DFT results

AlN (10-10) bearing one OH on every topmost Al atom and one H on every topmost N atom, recoil ejection of NH from the surface, NH launched as a whole with 10.84 eV along the outward normal, its N having 3 bonds to surface Al and lying 2.25 Å below the outermost atom, 0.93 nm² surface cell, T = 0 K, single trajectory by r2SCAN molecular dynamics => net rise of the NH over the first 4.67 fs 0.54 Å, net rise of the NH over the first 10.19 fs 1.06 Å, net rise of the NH over the first 17.66 fs 1.56 Å, net rise of the NH over the first 28.11 fs 2.03 Å, net rise of the NH over the first 42.34 fs 2.53 Å, net rise of the NH over the first 61.73 fs 3.01 Å